1. antipolar Pbca phase of HfO₂ with 9.38% of anion sites occupied by N and 4.69% of O sites left vacant for charge compensation, Hf₃₂O₅₅N₆ supercell, zero stress: LDA (remark: not checked against measurements) energy relative to the polar orthorhombic Pca2_1 phase -12.8 meV per formula unit
2. tantalum- and nitrogen-doped HfO₂ in the nonpolar Pbcn o-phase (6.25% of cation sites and 3.12% of anion sites, respectively), zero stress, one Hf₃₀Ta₂O₆₂N₂ special quasirandom structure (SQS): HSE06 on r2SCAN+rVV10 geometries (remark: not checked against measurements) energy relative to the polar orthorhombic Pca2_1 phase -13.8 meV per formula unit
3. non-polar orthorhombic (Pbcn) HfO2 with Zr on 50% of the cation sites, with the dopants filling adjacent cation planes in turn, normal to the polar phase's c axis, Hf₁₆Zr₁₆O₆₄ supercell, zero stress: GGA-PBEsol (remark: not checked against measurements) energy relative to the polar orthorhombic Pca2_1 phase 85.1 meV per formula unit
4. tetragonal polymorph of ZrO₂ (P42/nmc) with tin replacing 6.25% of the host cations, zero stress, one Zr₃₀Sn₂O₆₄ special quasirandom structure (SQS): r2SCAN+rVV10 (remark: this method missed its lab check) energy relative to the polar orthorhombic Pca2_1 phase 25.2 meV per formula unit
5. Gd-doped monoclinic Hf₀.₅Zr₀.₅O₂ (P21/c) with Gd on 6.25% of cation sites and charge-compensating vacancies on 1.56% of O sites, zero stress, one Hf₁₅Zr₁₅Gd₂O₆₃ special quasirandom structure (SQS): r²SCAN (remark: not checked against measurements) energy relative to the polar orthorhombic Pca2_1 phase -43.0 meV per formula unit
6. antipolar orthorhombic (Pbca) ZrO2 with Nd on 12.5% of the cation sites and compensating vacancies on 3.12% of the O sites, stress-free, one quasi-random Zr28Nd4O62 cell: GGA-PBEsol (remark: not checked against measurements; the polar phase is strongly distorted) energy relative to the polar orthorhombic Pca2_1 phase 6.6 meV per formula unit
7. HfO₂ (Pbcn, SG 60) with lanthanum at 12.5% of cation sites, charge neutrality being kept by oxygen vacancies at 3.12% of oxygen sites, zero stress, one Hf₂₈La₄O₆₂ special quasirandom structure (SQS): r²SCAN (remark: not checked against measurements) energy relative to the polar orthorhombic Pca2_1 phase 28.2 meV per formula unit
8. Hf₀.₅Zr₀.₅O₂ (Pbcn, SG 60) with beryllium at 3.12% of cation sites, charge neutrality being kept by oxygen vacancies at 1.56% of oxygen sites, zero stress, one Zr₁₆Hf₁₅BeO₆₃ special quasirandom structure (SQS): r2SCAN+rVV10 (remark: not checked against measurements) energy relative to the polar orthorhombic Pca2_1 phase 88.1 meV per formula unit